## ligand-exchange pathway from Ti(CH3)Cl3 + AlI3 to TiCl3I + Al(CH3)I2 in the gas phase
ωB97X-D3(BJ) results
entropy change of the reaction at 298 K and 1 bar: 19.1 J/(mol K)
ΔZPE of reaction: 1.6 kJ mol⁻¹

## the gas-phase insertion Ti(CH3)Cl3 + SiF2 → Ti(SiClF2)(CH3)Cl2
ωB97X-D3(BJ) results
entropy change of the reaction at 298 K and 1 bar: -160.1 J/(mol K)
ΔZPE of reaction: 5.1 kJ mol⁻¹

## homogeneous gas-phase step Cu(2,4-pentanedionate)2 + CH3 ⟶ Cu(CH3C(O)CHC(CH2)O)(2,4-pentanedionate) + CH4, acac: acetylacetonate
ωB97X-D3(BJ) results
entropy change of the reaction at 298 K and 1 bar: -3.3 J/(mol K)

## gas-phase proton-transfer reaction MoBr4 + HCOOH → Mo(HCOO)Br3 + HBr
ωB97X-D3(BJ) results
entropy change of the reaction at 298 K and 1 bar: -11.1 J/(mol K)
ΔZPE of reaction: -11.5 kJ mol⁻¹

## the gas-phase ligand exchange Ga(C2H5)2(CH3) + Al(CH3)3 → Ga(C2H5)(CH3)2 + Al(C2H5)(CH3)2
ωB97X-D3(BJ) results
entropy change of the reaction at 298 K and 1 bar: 17.7 J/(mol K)
ΔZPE of reaction: 0.3 kJ mol⁻¹

## gas-phase proton-transfer reaction SiBr2(OCH3)2 + CH3OH → SiBr(OCH3)3 + HBr
ωB97X-D3(BJ) results
entropy change of the reaction at 298 K and 1 bar: -15.9 J/(mol K)
ΔZPE of reaction: -9.2 kJ mol⁻¹

## ligand-exchange pathway from RhF6 + In(CH3)3 to Rh(CH3)F5 + In(CH3)2F in the gas phase
ωB97X-D3(BJ) results
remark: a species has a lower, rearranged form; a species is a high-lying quartet, not what would really form
entropy change of the reaction at 298 K and 1 bar: 28.6 J/(mol K)
ΔZPE of reaction: 1.2 kJ mol⁻¹

## ligand-exchange pathway from SnH3Cl + BH3 to SnH4 + BH2Cl in the gas phase
ωB97X-D3(BJ) results
entropy change of the reaction at 298 K and 1 bar: -1.2 J/(mol K)
ΔZPE of reaction: -1.0 kJ mol⁻¹

## oxidative addition Rh(acac)(cod)(g) + CH3OH(g) → RhH(CH3O)(acac)(cod)(g), acac: acetylacetonate, cod: 1,5-cyclooctadiene
ωB97X-D3(BJ) results
remark: a species has a lower, rearranged form
entropy change of the reaction at 298 K and 1 bar: -177.3 J/(mol K)
ΔZPE of reaction: 2.9 kJ mol⁻¹

## ligand-exchange pathway from CuI + TiCl4 to CuCl + TiCl3I in the gas phase
ωB97X-D3(BJ) results
entropy change of the reaction at 298 K and 1 bar: 10.3 J/(mol K)
ΔZPE of reaction: -0.8 kJ mol⁻¹

## the gas-phase protolysis Ta(CH3)3Cl2 + CH3SH → Ta(CH3S)(CH3)2Cl2 + CH4
ωB97X-D3(BJ) results
entropy change of the reaction at 298 K and 1 bar: -19.3 J/(mol K)
ΔZPE of reaction: 7.0 kJ mol⁻¹

## gas-phase reaction TiMe(OMe)3 → Ti(OMe)3 + Me
PBE0-D3(BJ) results
entropy change of the reaction at 298 K and 1 bar: 170 J/(mol K)

## gas-phase proton-transfer reaction IrHF5 + H2 → IrH2F4 + HF
ωB97X-D3(BJ) results
remark: a species has a lower, rearranged form
entropy change of the reaction at 298 K and 1 bar: 25.3 J/(mol K)
ΔZPE of reaction: 12.4 kJ mol⁻¹

## the gas-phase ligand exchange SiHCl3 + In(CH3)3 → SiHCl2CH3 + In(CH3)2Cl
ωB97X-D3(BJ) results
entropy change of the reaction at 298 K and 1 bar: -1.5 J/(mol K)
ΔZPE of reaction: 5.0 kJ mol⁻¹

## gas-phase protolysis Pt(CH3)CpF2 + HF → PtCpF3 + CH4
ωB97X-D3(BJ) results
entropy change of the reaction at 298 K and 1 bar: -3.8 J/(mol K)
ΔZPE of reaction: 1.9 kJ mol⁻¹

## protolytic cleavage of a ligand from ZrCl4 by CH3C(O)OH yielding Zr(CH3C(O)O)Cl3 and HCl in the gas phase
ωB97X-D3(BJ) results
entropy change of the reaction at 298 K and 1 bar: -10.6 J/(mol K)
ΔZPE of reaction: -12.8 kJ mol⁻¹

## ligand-exchange pathway from BBr3 + SiCl(CH3)3 to BBr2Cl + SiBr(CH3)3 in the gas phase
ωB97X-D3(BJ) results
entropy change of the reaction at 298 K and 1 bar: 8.8 J/(mol K)
ΔZPE of reaction: 0.6 kJ mol⁻¹

## gas-phase proton-transfer reaction SiH2Cl2 + HBr → SiH2BrCl + HCl
ωB97X-D3(BJ) results
entropy change of the reaction at 298 K and 1 bar: 5.5 J/(mol K)
ΔZPE of reaction: 0.6 kJ mol⁻¹

## gas-phase abstraction Ti(CH3CH(CH3)O)4 + OH → Ti(CH3CH(CH3)O)3(CH3C(CH3)O) + H2O
ωB97X-D3(BJ) results
entropy change of the reaction at 298 K and 1 bar: 15.2 J/(mol K)
ΔZPE of reaction: -2.8 kJ mol⁻¹

## gas-phase abstraction Sc(Me-amd)3 + H → Sc(CH3NC(CH2)NCH3)(Me-amd)2 + H2, Me-amd: N,N'-dimethylacetamidinate
ωB97X-D3(BJ) results
entropy change of the reaction at 298 K and 1 bar: 35.0 J/(mol K)
ΔZPE of reaction: -11.7 kJ mol⁻¹

## gas-phase proton-transfer reaction SiBr3NH2 + NH3 → SiBr2(NH2)2 + HBr
ωB97X-D3(BJ) results
entropy change of the reaction at 298 K and 1 bar: -9.0 J/(mol K)
ΔZPE of reaction: -6.0 kJ mol⁻¹

## ligand-exchange pathway from RuCl4 + SiH2Cl2 to RuHCl3 + SiHCl3 in the gas phase
ωB97X-D3(BJ) results
remark: a ground state's spin is unsure
entropy change of the reaction at 298 K and 1 bar: 4.7 J/(mol K)
ΔZPE of reaction: 1.2 kJ mol⁻¹

## oxidative addition PtCl2(CO)2(g) + GeH4(g) → PtH(GeH3)Cl2(CO)2(g)
ωB97X-D3(BJ) results
entropy change of the reaction at 298 K and 1 bar: -127.0 J/(mol K)
ΔZPE of reaction: 6.0 kJ mol⁻¹

## ligand-exchange pathway from NbH2F3 + AlH3 to NbH3F2 + AlH2F in the gas phase
ωB97X-D3(BJ) results
entropy change of the reaction at 298 K and 1 bar: 13.2 J/(mol K)
ΔZPE of reaction: 2.5 kJ mol⁻¹